1. PbGeNAs [No. 156]: DFT-r2SCAN (remark: doubtful: it includes the strain energy of another functional's geometry) E_form 0.19 eV/atom
2. LaYFe₂O₆ [No. 123]: DFT-PBEsol (remark: doubtful: it includes the strain energy of another functional's geometry) E_form -2.58 eV/atom
3. Ba₂ZrSnSe₆ [No. 123]: MACE-MPA-0 (machine-learned potential) E_form -1.21 eV/atom
4. TaMoN2 [P3m1]: DFT-PBEsol E_form -0.59 eV/atom
5. GeZnO2 [P3m1]: SevenNet-0 (machine-learned potential) E_form -1.12 eV/atom
6. PdInSn [No. 38]: DFT-PBE (remark: doubtful: it includes the strain energy of another functional's geometry) E_form -0.28 eV/atom
7. FePtNi₆ [No. 123]: DFT-PBE (remark: doubtful: it includes the strain energy of another functional's geometry) E_form -0.06 eV/atom
8. TiCrN2 [P2/m]: DFT-PBEsol E_form -1.27 eV/atom
9. Cd4SeTe3 [P4/mmm]: LAK (remark: doubtful: it includes the strain energy of another functional's geometry) E_form -0.41 eV/atom
10. Sc₂PbZrO₆ [No. 123]: DFT-PBE E_form -2.50 eV/atom
11. NbPt2Ti3 [Pmc21]: DFT (LDA) E_form -0.58 eV/atom
12. Cu₄NBr [No. 215]: DFT-PBEsol E_form 0.38 eV/atom
13. SbNbBi2I2 [P-6m2]: MS2 (remark: doubtful: it includes the strain energy of another functional's geometry) E_form 0.15 eV/atom
14. In₂O₂BrI [No. 99]: PBE+D3 E_form -1.18 eV/atom
15. NaAsNI [R3m]: DFT-r2SCAN E_form 0.03 eV/atom
16. KAlZr₂O₆ [No. 123]: DFT-PBEsol E_form -2.40 eV/atom